Computed values

Ti6Sr2N9 [P-31m]; r²SCAN; density 4.87 g/cm³; energy above competing phases 69 meV/atom; cohesive energy 6.02 eV/atom; states at Fermi level 0.20 per eV per atom